| crystal | symmetry | system | functional | remark | result |
|---|---|---|---|---|---|
| Tl2InTiCl6 | R-3 | - | HSE12 | doubtful | calculated widest band gap in the vicinity of the Fermi level 3.307 eV |
| (110) ThNiSi surface | I41md | 7.1 Å film | DFT (LDA) | - | density of states N(E) averaged over approximately EF ± 0.2 eV 0.974 states/eV per atom |
| (010) RbK2SnSb3 surface | Cm | 6.5 Å film | DFT (LDA) | - | calculated bandgap energy 0.00 eV |
| Ca2AuGe2 | C2/m | - | PET-MAD-S 1.6 (machine-learned potential) | - | shear modulus (VRH average) 34.40 GPa; isotropic Young's modulus in the Voigt–Reuss–Hill (VRH) scheme 85.57 GPa; isotropic Poisson ratio (VRH) 0.244; vL (polycrystal) 4.064 km/s; aggregate shear-wave velocity VS 2.365 km/s; Debye temperature from elastic constants 275.4 K |